(201) Sr2La2O5 surface (#64); r²SCAN; surface energy per unit area: 1.02 J m-2
Ca3GaN3 (#176), neutral N monovacancy (V_N); r²SCAN (remark: unsure); M_tot(with vacancy) − M_tot(pristine): 0.00 μ_B
Sc5C2N2 (R-3m), no spin; r²SCAN; formation energy from the elements: -1.17 eV/atom
ZrMnIr (Imma); r²SCAN; average volume per atom: 16.3 Å3/atom
(112) Pr2Co2Al surface (#71); r²SCAN; surface energy per unit area: 1.06 J m-2
SiTeS (#12); r²SCAN; average volume per atom: 32.8 Å3/atom
Sr2Cu2HfS5 (#12); r²SCAN; modulus of rigidity: 34 GPa; E-modulus: 86 GPa
(110) ScIn2 surface (#65); r²SCAN; workfunction: 4.26 eV
AlGe26Te27 (#225); HSEsol; formation energy from the elements: -0.05 eV/atom
La5SnSe4 (I4/m); r2SCAN+rVV10; modulus of rigidity: 36 GPa; E-modulus: 92 GPa
(114) Ti4AlGe7 surface (#119); PBEsol; surface energy per unit area: 1.45 J m-2
AgCuIn2Se4 (#82); r2SCAN+rVV10; ρ_calc: 5.76 g/cm³; energy above the convex hull of competing phases: 4 meV/atom; crystal binding energy relative to isolated atoms: 3.44 eV/atom
Li4Ag4In (#139); r²SCAN; ρ_calc: 6.27 g/cm³; energy above the convex hull of competing phases: 20 meV/atom; crystal binding energy relative to isolated atoms: 2.45 eV/atom; DOS at the Fermi level: 0.28 per eV per atom
In3VO6 (#148); r2SCAN+U; formation energy from the elements: -2.05 eV/atom
Sr3Pt3Zn2 (Cmcm); r²SCAN; magnetization M: 0.00 μ_B/atom
(0001) apatite-type SVAP surface; band alignment in G0W0 (on r2SCAN's bands); IP (G0W0, most stable surface): 7.42 eV; one-shot GW electron affinity at the most stable facet: 0.74 eV
(110) half-Heusler MgPdSb surface (#216); the study of adsorption in the RPA (on RPBE's orbitals and structures); RPA site energy difference for adsorbed H (atop minus most favorable other site): 0.02 eV
(110) LiPdCu surface (#99); RPBE (remark: relaxed again to a volume 8% larger than its try's); ΔE_ads(OH) at the RPBE level: -0.68 eV
TlHfF5 (#14); r²SCAN; Wulff shape elongation: 1.01; flatness of the Wulff construction: 1.482; dominant facet family's share of the equilibrium crystal shape (ECS) area: 38 %; ⟨γ⟩_Wulff: 0.28 J m-2; formation energy at a particle size of 5 nm: -3.482 eV/atom; equilibrium morphology sphericity: 0.89
(112) SrAuIn surface (#62); r²SCAN; surface energy per unit area: 0.73 J m-2
Cs8AgCu16V7Se32 (P1); r2SCAN+rVV10; modulus of rigidity: 10 GPa; E-modulus: 27 GPa
MgGa2SiN4 (#31); PBEsol; ρ_calc: 4.68 g/cm³; energy above the convex hull of competing phases: 7 meV/atom
Na4Ge2Te5 (P-1); r²SCAN; bulk modulus K: 17 GPa
(101) FeGa surface (#123), slab: large; learned potential, on a structure that it relaxed and DFT didn't; ΔE_H* (MLFF energy and relaxation, not DFT-relaxed): -0.15 eV; ΔE_Cl* (MLFF energy and relaxation, not DFT-relaxed): -0.87 eV; E_ads(H) − E_ads(Cl) from an MLIP (MLIP-relaxed structure, no DFT relaxation): 0.72 eV
Mg2InF (P63/mmc), no spin; r²SCAN; formation energy from the elements: -1.10 eV/atom
LiReO2F4 (P-421m), (113) surface; r2SCAN+rVV10; surface energy per unit area: 0.25 J m-2
PrCo4B (#191); r²SCAN; formation energy from the elements: -0.10 eV/atom
(01-12) Pr2Co15Al2 surface (#166); r²SCAN; surface energy per unit area: 1.90 J m-2
Sr5Tl3 (#140); r2SCAN+rVV10; average volume per atom: 38.5 Å3/atom
Sc2Mg2C (#166); r²SCAN; Wulff shape elongation: 1; flatness of the Wulff construction: 1.22; dominant facet family's share of the equilibrium crystal shape (ECS) area: 44 %; ⟨γ⟩_Wulff: 0.98 J m-2; formation energy at a particle size of 5 nm: -0.193 eV/atom; equilibrium morphology sphericity: 0.90
(0001) SrAg5 surface (#191); r²SCAN; surface energy per unit area: 0.84 J m-2
TaNb2Ru3 (Pmma); r²SCAN; largest atom-resolved magnetic moment: 0.24 μ_B; magnetic polarization J: 0.00 T; magnitude of the spin polarization at the Fermi level: 0.00 %; E(lowest non-FM order) − E(FM): -14 meV per magnetic atom